formula & case & theory & magnetic moment [μB per atom] & experiment \\
\hline
alpha-BiFeO$_3$ & -1% uniaxial strain along [0001] & TM & 0.00 & BiFeO3 (perovskite): saturation moment per atom = 0.01 μB (in a saturating field, 5 K, weak ferromagnetism of canted antiferromagnet, epitaxial film, SQUID magnetometry) \\